Calculated properties

GGA-PBEsol gives Hg4Zn2S3Se3 (P3m1) (-1.5% biaxial strain in the (0001) plane) an energy difference ΔE with respect to the unstrained lattice of 3.155 meV atom⁻¹ and an average in-plane stress (tensile positive) of -1.360 GPa.
PBEsol+DMFT gives the Mg-Ti-Zr compound Mg2Ti2Zr (I4/mmm) a largest persistent d-electron local moment in the paramagnet of 0.285 μ_B, a max. instantaneous d moment of 1.748 μ_B and an effective mass enhancement of 1.228.
HSE gives PbCu2O3 (Cmmm) an enthalpy of formation of -0.52 eV atom⁻¹.
r2SCAN+SOC predicts that InGeTe2 (R-3m) has a DOS near EF (about ±0.2 eV) of 0.386 states/eV per atom and an average Fermi velocity of 7.606 10⁵ m/s.
r2SCAN+rVV10 predicts that TlHI2 (C2/c) has a mean Tl-site bond distance (CN = 2) of 3.051 Å.
SG4 predicts that Li2ZrCl6 (lithium zirconium chloride) (R-3) (remark: doubtful: it includes the strain energy of another functional's geometry) has an enthalpy of formation of -1.79 eV atom⁻¹.
HSE predicts that Ga2AlPSb2 (I-4m2) has an enthalpy of formation of 0.09 eV atom⁻¹.
GGA-PBEsol predicts that the Ti-Ta-Al compound TiTaAl4 (Amm2) has an enthalpy of formation of -0.34 eV atom⁻¹.
r²SCAN predicts that Cd2Si2PSbAs2 (C2) (+2% axial strain in the [010] direction) has a wavenumber of the lowest-lying optical phonon at the Brillouin zone centre (negative if imaginary) of 50.23 cm⁻¹.
OFR2 predicts that the Ca-Mg-Zn-Al compound CaMgZnAl (F-43m) (P = 3 GPa) has a DOS near EF (about ±0.2 eV) of 0.282 states/eV per atom and an average Fermi velocity of 9.569 10⁵ m/s.
GGA-PBEsol predicts that ScNbGe (scandium niobium germanide) (P4/nmm) (remark: without LO-TO splitting) has a highest optical phonon frequency at Γ of 273 cm⁻¹.
r²SCAN gives MgZnO2 (Cmmm) (-1.5% biaxial strain in the (001) plane) an a-axis length of 7.650 Å, a unit cell dimension b of 7.663 Å, a lattice constant c of 3.320 Å, a mass density of 4.153 g cm⁻³, a nearest-neighbor distance averaged over all atoms of 1.941 Å and a distance from oxygen to the closest atom in its first coordination shell of 1.932 Å.
r2SCAN+D3(BJ) predicts that CdZn3Te4 (P-4m2) (+1.6% biaxial strain in the (001) plane, other dimensions held) has an ε∞ (isotropic average) of 7.868 and a n∞ (orientational average) of 2.805.
SOGGA11 predicts that Al6P5As (P-4m2) (+0.8% axial strain in the [001] direction) has an energy difference ΔE with respect to the unstrained lattice of 0.290 meV atom⁻¹ and a tension-positive uniaxial stress of 0.577 GPa.
PBEsol+U predicts that AlGaV2O8 (aluminum gallium vanadium oxide) (C2/m) has a hole eff. mass (directional harmonic avg.) of 1.813 m₀ and a ΔE_mix vs. Cmcm GaVO4 and Cmcm AlVO4 of -0.612 meV atom⁻¹.
rVV10 predicts that Ca2PbBr6 (calcium lead bromide) (C2/m) has a B0 of 18 GPa.